First-principles data

## α-cristobalite SiO₂(101) at a single-silanol coverage of 4.9 groups/nm², etch step (*NH)SiF3 + H2O(g) → *NH2 + SiF3(OH)(g) (H2O breaking the last Si-N back bond), supercell cross-section 1.63 nm²
HSE06-D3(BJ)//r2SCAN+rVV10 with a CCSD(T) cluster correction results
remark: r2SCAN+rVV10 missed its lab check on barriers
energy barrier from the adsorbed reactants to the transition state: 1.57 eV
E(TS) − E(separated reactants): 0.80 eV
E_a,rev (from adsorbed products): 1.83 eV